Calculated properties

Task: estimate the one-shot HSE06 on r²SCAN+rVV10 orbitals and geometries result for an isolated slab of 6 cation layers cleaved from bulk Fm-3m fluorite CeO$_2$ parallel to (111) (1 × 2 lateral supercell, no passivation, Gd_Ce ×2 and V_O ×1 per 102 Å² cell, dopants in the mid-slab layers) (remark: not checked against measurements).
Answer: solution energy (taking up bixbyite Gd2O3 and giving off fluorite CeO2) 0.279 eV per Gd

Task: estimate the binary-encounter-Bethe (BEB) theory on G0W0 levels//ωB97X-D3(BJ) result for gaseous CdF2 (name: cadmium difluoride) (remark: this method missed its lab check).
Answer: peak total electron-impact ionization cross section 6.90 Å²

Q: What does rev-vdW-DF2 give for the band of the antisymmetric N-C stretch of CH2 bonded to C and N (mixed with the rock of CH3 bonded to C; rock of CH2 bonded to C and N; one mode per cell) at the reacting site after the step O-SiMe3* + SiH2(NEt2)2 → O-SiH2(NEt2)* + SiMe3(NEt2) (earlier: SiMe3(NMe2) binds at O-H and loses NMe2 as HNMe2) on α-cristobalite SiO2(101) with 4.9 single silanols per nm² (1.6 nm² cell) (remark: such values missed their lab check in r2SCAN+rVV10; the product may have lower forms)?
A: The harmonic wavenumber is 1143 cm-1.

Task: estimate the optB86b-vdW on r²SCAN geometries result for Ta migration by the vacancy mechanism in ScAl (Pm-3m) (on Sc's site, paired with a vacancy of Sc) (remark: not checked against measurements; activation energies built on it missed their lab check).
Answer: migration barrier (in all three dimensions) 1.78 eV and top of the highest hop in which the guest moves (above the lowest guest-vacancy pair) 1.78 eV

Q: What does B3LYP-D4/C-PCM with no outer waters give for the [Co(C$_2$H$_5$O$_7$P$_2$)(H$_2$O)$_3$] species in an aqueous medium (octahedral, quintet, ligand bound by 1 alcohol O and 2 phosphoryl O, protonated at phosphoryl O ×2; ligand, in any protonation state: 1-hydroxyethane-1,1-diphosphonate) (remark: a ligand is largely a radical, so the oxidation state is only formal)?
A: The O-H bond length of the most positive H is 0.974 Å, the zero-point energy is 442.1 kJ/mol and the coordination number of Co is 6.

Q: What does HSE06 give for Ag on C's site in C (Fd-3m) (net spin 2 μB at charge -1 and 1 μB at charge -2) (remark: the spin is unsure; such values missed their lab check)?
A: The relaxation energy (charge -1, from the geometry of charge -2) is 0.12 eV, the Huang Rhys factor (charge -1, from the geometry of charge -2) is 3.2, the effective phonon energy (charge -1, along the -1/-2 configuration coordinate) is 36 meV, the relaxation energy (charge -2, from the geometry of charge -1) is 0.12 eV, the Huang Rhys factor (charge -2, from the geometry of charge -1) is 3.0 and the effective phonon energy (charge -2, along the -1/-2 configuration coordinate) is 39 meV.

Q: What does HSE06 ΔSCF give for a Ga atom (bonded to 3 N at 1.98 to 2.02 Å; 3.0 Å from the defect's centre; 0.6 Å into the GaN from the interface at the Ga face (0001) of GaN) at an O vacancy with added F (charge 0; spin moment 1 μB; 1.0 Å into the amorphous SiO2 from the interface at the Ga face (0001) of GaN) in a stack of SiO$_2$/GaN stack with interfaces on the polar GaN faces (remark: atoms' shifts narrowly missed their lab check; one small model of the interface; the mean of any spin-split line)?
A: The core-level Ga 2p binding-energy shift (relative to the mean line inside the GaN without the defect) is -0.23 eV.

Q: What does r²SCAN+rVV10 give for a free-standing (111) film of 8 cation layers cut from non-polar orthorhombic (Pbcn) Hf0.5Zr0.5O2 (indexed on a 4.9 × 5.7 × 5.2 Å cell, Hf and Zr in alternate planes, bare) (remark: not checked against measurements; it may have no barrier to the lower form; only metastable)?
A: The surface energy (mean of both faces) is 1.6 J/m2, the energy relative to the bulk monoclinic (P21/c) phase is 436.6 meV per cation, the energy above the lowest structure found for this film is 94 meV per cation and the magnitude of the difference between its faces' vacuum levels is 0.25 eV.

Q: What does r²SCAN+rVV10 give for RuCp2 adsorbed on bare C54-TiSi2(001) (molecular adsorption, coverage 0.64 nm⁻²) (remark: partly dissociated, with a bond stretched by over 18%; the thin slab distorts; the surface is metastable, as it has a lower form; a bond of the surface opens)?
A: The deformation energy of the surface is 0.63 eV, the deformation energy of the adsorbate is 8.46 eV, the interaction energy of the deformed adsorbate and surface is -11.67 eV and the nonlocal dispersion term of the adsorption energy is -0.80 eV.

Q: What does PBEsol give for wurtzite Zn$_{0.67}$Mg$_{0.33}$O with zirconium substituted on 4.17% of cation sites and a compensating cation-vacancy concentration of 4.17% of cation sites (unstressed, one Zn$_{28}$Mg$_{16}$Zr$_2$O$_{48}$ SQS, uniform polarity inversion across the flat-layer hexagonal state) (remark: not checked against measurements)?
A: The switching barrier is 24.1 meV per formula unit, the energy of the reversed state relative to the start, with the dopants left in place is -2.0 meV per formula unit and the spontaneous polarization (half the charge switched along c) is 66.5 μC/cm².

Q: What does rev-vdW-DF2 give for MeCp adsorbed on Hf/N-terminated HfN(100)?
A: The net Bader charge on the adsorbate is -0.69 e, the work function change on adsorption (one adsorbate per 1.03 nm²) is 0.10 eV and the highest harmonic wavenumber of the adsorbate is 3095 cm-1.

Task: estimate the HSE06 ΔSCF on r²SCAN+rVV10 geometries result for a C atom (bonded to H, 2 C and Ru; one of 5 alike) of intact adsorbed RuCpEt(CO)2 on hydroxylated monoclinic ZrO2(-111), with 4.5 bridging OH per nm² (coverage 0.75 per nm²) (remark: not checked against measurements).
Answer: core-level C 1s binding-energy shift (relative to C bonded to H, 2 C and Ru in gaseous RuCpEt(CO)2) -0.41 eV